DFT results

1. LaCuAuGe2 in I-4m2, #119, neutral point defect La_i, 25-atom simulation cell: HSE06 density of states within about 0.4 eV of the Fermi level 0.247 states/eV per atom
2. Sn5Se7 in C2/m, #12, point defect Bi_Sn (site 3 of 3), x_Bi = 10%: LDA density of states within about 0.4 eV of the Fermi level 0.330 states/eV per atom
3. TaMoCo4 in C2/m, #12, neutral point defect Co_Mo, 36-atom simulation cell: r2SCAN density of states within about 0.4 eV of the Fermi level 1.086 states/eV per atom, spin polarisation near the Fermi level -20.51 %, net spin moment of the cell 46.68 μB, largest spin moment on one atom 1.887 μB
4. La3Rh2Pt7 in C2/m, #12, neutral point defect V_Pt (7-fold site), 36-atom simulation cell: HSE06 density of states within about 0.4 eV of the Fermi level 0.524 states/eV per atom
5. YRh4Si2 in P4_2/mnm, #136, neutral point defect Rh_Si, 28-atom simulation cell: PBEsol density of states within about 0.4 eV of the Fermi level 0.696 states/eV per atom
6. Fe5Co3Pt8 in Pm: r2SCAN density of states within about 0.4 eV of the Fermi level 0.543 states/eV per atom, spin polarisation near the Fermi level -46.28 %, largest spin moment on one atom 3.379 μB
7. HfCoAl2 in P4/mmm, #123, point defect Ta_Hf, sublattice concentration 1/8: PBEsol density of states within about 0.4 eV of the Fermi level 0.622 states/eV per atom, spin polarisation near the Fermi level -1.35 %, largest spin moment on one atom 0.328 μB
8. Ge7C5 in Cm, #8: vdW-DF3-opt2 (remark: doubtful) density of states within about 0.4 eV of the Fermi level 0.130 states/eV per atom
9. ordered W0.5Mo2.5Al in P-4m2, #115, point defect Ti_W, sublattice concentration 1/4: MS-PBEl density of states within about 0.4 eV of the Fermi level 0.418 states/eV per atom
10. delafossite PdCoO2 in R-3m, #166, point defect Nb_Pd, sublattice concentration 1/7: HSE06 density of states within about 0.4 eV of the Fermi level 0.091 states/eV per atom
11. Sr2Zn3Ga4Ge in P-4m2, #115, neutral point defect Ge_Zn (4-fold site), 30-atom simulation cell: HISS density of states within about 0.4 eV of the Fermi level 0.244 states/eV per atom
12. Ti2PdIn in P4/mmm, neutral Pd vacancy, 32-atom cell: v2-sregTM density of states within about 0.4 eV of the Fermi level 1.208 states/eV per atom
13. Y2IrPd3Ga4 in P-4m2, #115: PBEsol density of states within about 0.4 eV of the Fermi level 0.537 states/eV per atom
14. Ca4PtBiO in I4mm, #107, point defect N_O, sublattice concentration 1/5: PBEsol density of states within about 0.4 eV of the Fermi level 0.320 states/eV per atom
15. Ti3Pt4Si4 in Immm, #71: HSE06 density of states within about 0.4 eV of the Fermi level 0.255 states/eV per atom
16. TaW3Mo2 in P4/mmm: HISS density of states within about 0.4 eV of the Fermi level 0.317 states/eV per atom
17. Y3GeTe2 in P-3m1, #164, neutral point defect B_i, 24-atom simulation cell: HSE06 density of states within about 0.4 eV of the Fermi level 0.314 states/eV per atom
18. Sc2NiAg in P4/mmm, #123, neutral point defect V_Sc, 32-atom simulation cell: r²SCAN+rVV10 density of states within about 0.4 eV of the Fermi level 0.672 states/eV per atom
19. Ca2Ir4ZnGa3 in P-4m2, #115, neutral point defect V_Ga (4-fold site), 30-atom simulation cell: LDA density of states within about 0.4 eV of the Fermi level 0.558 states/eV per atom
20. ordered CaMg5Al0.5InGa0.5 in C2, #5: AM05 (remark: doubtful) density of states within about 0.4 eV of the Fermi level 0.356 states/eV per atom
21. Hf3Zr2CN4 in R3m, neutral N vacancy (site 2 of 4), 30-atom cell: r2SCAN density of states within about 0.4 eV of the Fermi level 0.282 states/eV per atom
22. CaAgGe2 in Pnma, #62, point defect Y_Ca, sublattice concentration 1/8: r2SCAN density of states within about 0.4 eV of the Fermi level 0.245 states/eV per atom
23. ordered BaSn2.75Ge0.25 in Imm2, #44: r²SCAN+SOC density of states within about 0.4 eV of the Fermi level 0.455 states/eV per atom
24. MgSc3Fe8 in R3m, neutral Fe vacancy (site 2 of 4), 36-atom cell: r2SCAN density of states within about 0.4 eV of the Fermi level 0.793 states/eV per atom, spin polarisation near the Fermi level -39.09 %, net spin moment of the cell 42.94 μB, largest spin moment on one atom 2.340 μB